## near-interfacial O_i defect in an a-ZrO$_2$/a-Al$_2$O$_3$ stack, located 4.4 Å inside the amorphous ZrO$_2$ layer from interface 2, coordinated by 2 O + 1 Zr at charge +2 and by 3 Zr at charge -2
HSE06 hybrid DFT results
remark: one site in one model; this method missed its lab check
+1/0 CTL referenced to the VBM of amorphous ZrO$_2$: 1.36 eV
trap depth below the conduction band of amorphous ZrO$_2$, +1/0 transition: 3.70 eV
+1/0 CTL referenced to the VBM of amorphous Al$_2$O$_3$: 0.98 eV
trap depth below the conduction band of amorphous Al$_2$O$_3$, +1/0 transition: 4.46 eV